First-principles data

We ran PBEsol on CsMnSb (No. 129) (constrained to the RbMnSb lattice) and found that its electron effective mass is 0.47 electron masses. We ran r2SCAN on LiO4ScZn2 (No. 121) and found that its electron effective mass is 0.41 electron masses. We ran rSCAN on LiNaS2Zn (No. 156) (ε_biax = -0.75% in the (0001) plane) and found that its electron effective mass is 0.23 electron masses. We ran LDA on Br4C4S3 (No. 2) (under an applied pressure of 2 GPa) and found that its electron effective mass is 1.41 electron masses.